PBEsol gives Pt5Pd3 [I4/mmm] an energy of mixing from Pt and Pd in the Fm-3m structure of -26.26 meV/atom. rSCAN gives L12 PtPd3 (remark: doubtful: it includes the strain energy of another functional's geometry) an energy of mixing from Pt and Pd in the Fm-3m structure of -22.07 meV/atom.